Formula, Space group, Theory, Density [g/cc], Nearest-neighbor distance averaged over all atoms [Å], Cell parameter a [Å], Cell length c [Å], Mean N-site bond distance (CN = 4) [Å]
GaIn5N3Sb3, P3m1, r²SCAN, 6.738, 2.468, 3.328, 27.00, 2.082